{"formula": "CaPb2WO6", "sg": "P21/c", "xc": "r2SCAN+rVV10", "magnetic moment [μB per atom]": 0.00}
{"formula": "Bi2WO6", "sg": "Aea2", "xc": "DFT-r2SCAN", "magnetic moment [μB per atom]": 0.00}
{"formula": "Pd3Pt5Au4", "sg": "P-1", "xc": "DFT-r2SCAN", "magnetic moment [μB per atom]": 0.00}
{"formula": "Cs2Hg3C22", "sg": "Cmcm", "xc": "DFT-r2SCAN", "magnetic moment [μB per atom]": 0.00}
{"formula": "BiV2O4", "sg": "Cc", "xc": "DFT-r2SCAN", "remark": "the magnetic order is undecided", "magnetic moment [μB per atom]": 0.30}
{"formula": "HoZnPO", "sg": "R-3m", "xc": "r2SCAN+rVV10", "remark": "4f moments left out", "magnetic moment [μB per atom]": 0.00}
{"formula": "Na2Cd15Si8O32", "sg": "P-1", "xc": "DFT-r2SCAN", "magnetic moment [μB per atom]": 0.00}
{"formula": "MgZn2BeS4", "sg": "Pc", "xc": "DFT-r2SCAN", "magnetic moment [μB per atom]": 0.00}